1. ZrSiO4 (I41/amd), vacancy–F defect pair (Va(Zr)–F(O)), charge 0, spin 1/2, about C1 symmetry, nucleus: Si with 4 O at 1.60 to 1.69 Å, 1.69 Å from the atom with the most spin: r2SCAN on HSE06 geometries (remark: this charge is never the stable one; the isotropic part lacks core polarization) ²⁹Si Fermi contact term 34.5 MHz, b(²⁹Si) (A∥ = a + 2b) -0.86 MHz
2. zinc-blende SiGe (F-43m), Cd on Si's site, an ordered alloy, charge 0, spin 1, about C3v symmetry, nucleus: Si with 4 Ge at 2.40 Å, 5.96 Å from the atom with the most spin, mean of 6 alike: HSE06 (remark: the ground state is unsure; probably depends on the cell's size; the isotropic part lacks core polarization) ²⁹Si Fermi contact term -2.63 MHz, b(²⁹Si) (A∥ = a + 2b) -1.27 MHz